Simulation summary

Within r2SCAN+rVV10, a (100)-oriented orthorhombic TiNiSi2 surface (space group No. 31) (d_slab = 3.8 Å) is found to have a D(E) averaged from about 0.2 eV below to about 0.2 eV above EF of 0.577 states/eV per atom.
a (100)-oriented tetragonal Sr2ZrTiO6 surface (space group No. 87) (d_slab = 5.6 Å) was studied in SevenNet-l3i5 (machine-learned potential), where its surface energy equals 0.8 J m-2.
The (001) surface of KO4Cl (space group Pnma) (3.6 Å film) was studied in GGA-PBEsol, where its surface energy equals 0.1 J m-2.
Within GGA-PBE, a (0001) thin film of SiO2 (≈7 Å thick, O → S substitution at the outermost O sites) is found to have a calculated VBM–CBM gap of 2.8 eV.
a (11-20)-oriented rhombohedral InBP2 surface (space group No. 160) (d_slab = 5.5 Å) was studied in GGA-PBE, where its average nearest-neighbor distance equals 2.088 Å, its extent of the slab's atomic coordinates along the surface normal equals 4.371 Å and its shortest interatomic distance d_min equals 1.912 Å.
Within GGA-PBE, Hg4ZnTe5 (space group Cm) is found to have an a-axis length of 8.037 Å, a unit-cell edge length b of 4.641 Å and a lattice parameter c of 19.16 Å.
Sc replacing Zr (Sc_{Zr}) (site 1 of 2) in orthorhombic Zr2TaNbN4 (space group No. 25) (25% Sc-doped) was studied in LAK, where its D(E) averaged from about 0.4 eV below to about 0.4 eV above EF equals 0.321 states/eV per atom.
trigonal CoNiCu (space group No. 156) was studied in PET-OMat-S (machine-learned potential), where its B0 equals 177 GPa.
Within PW91, Te replacing Se (Te_{Se}) (site 5 of 5) in trigonal Cd4Hg2SSe5 (space group No. 156) (1-in-15 replacement) (remark: doubtful: it includes the strain energy of another functional's geometry) is found to have a substitution energy E_sub of 0.4 eV.
A neutral Ga interstitial in wurtzite GaN (space group P63mc) (under +0.75% of biaxial strain in the (0001) plane, 36-atom cell, N-rich) was studied in PW91 (remark: doubtful: it includes the strain energy of another functional's geometry), where its formation energy E_f equals 9.7 eV.
Within GGA-PBE, a neutral Ti vacancy in Ba2ZrTiO6 (space group Fm-3m) (40-atom cell) (remark: doubtful: the moment doesn't fit the electron count, so bands are partly filled on this k-mesh) is found to have a total spin moment per cell of 3.335 μ_B and a largest on-site spin moment of 0.397 μ_B.
monoclinic Y3ScGaInN6 (space group No. 8) was studied in GGA-PBEsol, where its hole effective mass (harmonic mean over directions) equals 0.547 m₀.
TiAl3O6 (space group R3) was studied in RPBE, where its largest on-site spin moment equals 0.786 μ_B.
Ge replacing P (Ge_{P}) in trigonal BaCd2P2 (space group No. 164) (1-in-12 replacement) was studied in GGA-PBE, where its a-axis length equals 4.462 Å, its lattice parameter c equals 7.638 Å, its average distance from the dopant site to its 4 nearest neighbors equals 2.739 Å and its ΔV_atom/V_atom equals 0.773 %.
Experiment gives bulk SiC (3C, F-43m) a band gap of 2.39 eV (298 K). Within rVV10, a (110)-oriented 3C-SiC surface (6.2 Å thick hydrogen-passivated film) is found to have a calculated VBM–CBM gap of 2.6 eV.
tetragonal TaNbN (space group No. 129) was studied in r²SCAN, where its atomic volume equals 13 Å³ per atom.